Computed values

When the band of the torsion of OH bonded to Mo (one mode per cell) at the reacting site before the step O-MoCl3(OH)* + H2O → O-MoCl2(OH)2* + HCl (earlier: MoCl5 binds at O-H and loses Cl as HCl, then H2O replaces the grafted group's Cl with OH, releasing HCl) on hydroxylated (101) face of α-cristobalite SiO$_2$ with 4.9 OH nm⁻² present as single silanols (1.6 nm² cell) is calculated with GGA-PBEsol (remark: such values missed their lab check in r2SCAN+rVV10; less sure, as it couples to atoms that were held), the wave number (harmonic) is 875 cm^-1.